DFT results

[optB88-vdW//rev-vdW-DF2] adsorbed SiH2CH3 on the Si-terminated tetragonal-phase MoSi2(112) slab with a preadsorbed C6H6 coverage of 1.8 nm⁻², surface cell area 1.65 nm² (remark: the same calculation in rev-vdW-DF2 missed its lab check on clean surfaces; the clean surface's cell may differ in width): change in adsorbate binding energy from the clean surface (positive = weakened, negative = strengthened) = 0.13 eV
[RPBE//r2SCAN+rVV10] pristine (2×2) adatom–rest-atom Si(111) slab after HCl adsorption at 7.8 per nm², removal of one surface atom as SiCl3(g), 1.53 nm² surface cell (remark: not checked against measurements; a rebuilt layer, which a real surface needn't reach; an upper bound): energy required for removal at the least strongly held site found, any ligands being taken from the surface = 1.55 eV
[rev-vdW-DF2] solid Y(phen)(acac)3, molecular crystal, space group P21/c, Z = 4 in the primitive cell, hypothetical structure based on the Er analogue: average Y-O bond distance = 2.326 Å, average Y-N bond distance = 2.536 Å, shortest non-bonded O...H distance between molecules = 2.22 Å, shortest non-bonded C...H distance between molecules = 2.56 Å, shortest intermolecular H···H distance = 2.25 Å, shortest non-bonded Y...C distance between molecules = 4.08 Å
[HISS] Ga dangling bond with N_3 back-bonding and an added F, near the Si3N4/GaN interface on the polar faces, Ga-face GaN(0001)/Si3N4, interface no. 1, 0.6 Å on the GaN side (remark: one site in one model; the defect moves or rebonds away from this site; the site was built around H, so may be tight; a lower structure may be missing; the passivant also bonds to other atoms; not checked against measurements): energy gain on capture of a neutral F atom from vacuum (Fermi level at the GaN conduction-band minimum, positive if exothermic) = 4.94 eV
[LDA on r2SCAN+rVV10 geometries] a free-standing (100) film of 6 cation layers cut from polar orthorhombic (Pca21) Hf0.5Zr0.5O2, polar axis c, Hf and Zr in alternate planes, 1×2 cell, bare, doped with 1 Ba for Hf and 1 O vacancy per 51 Å² cell, dopants in the middle layers (remark: not checked against measurements; its sign can depend on which middle layer the dopants took): change with doping in E_vac(high) − E_vac(low), with high and low denoting the faces as ranked before doping = -0.78 eV
[one-shot HSE06 on r2SCAN+rVV10 orbitals and geometries] slab model of the orthorhombic Pca21 HfO2 (010) surface (free-standing, 2 cation layers), c-axis polarization, substitution of 2 F for one O on both sides of the slab (2 per side, cell area 26 Å²) (remark: not checked against measurements; it may have no barrier to the lower form; only metastable): surface energy (mean of both faces, relative to the crystal and free HF and H2O at 0 K) = -0.85 J m⁻², relative energy (references: monoclinic P21/c bulk, free HF and free H2O, 0 K) = -627.5 meV per cation
[PBEsol ΔSCF on r2SCAN+rVV10 geometries] clean Mo(110) surface, surface Mo atom (bonded to 10 Mo, and to W of the adsorbate; level with the adsorbate-free surface's top heavy atom) beside reacted W(NtBu)2(NMe2)2 (split into C10H24N3W (on Mo) and C2H6N (on Mo)), adsorbed at an areal density of 0.65/nm² (remark: its lab check passed, but had no case like this; other products may be lower): BE(Mo 3d5/2) relative to the Fermi edge with single-line experimental calibration = 227.58 eV, XPS chemical shift of Mo 3d5/2 from the substrate component = -0.31 eV
[rev-vdW-DF2 on r2SCAN+rVV10 geometries] SnO2 (amorphous), reaction Sn-O + CH3OH → Sn-OCH3 + H-O of one molecule with one Sn-O bond, lowest value found among bonds of this type (remark: barely checked against measurements; a learned potential made the glass; probably about 0.2 eV too low, to judge by coupled cluster on molecules; the search is unsure in glasses with a metal; the molecule may have easier ways to react; the attacked bond doesn't fully break): transition-state energy relative to the gas-phase molecule and pristine glass = 1.33 eV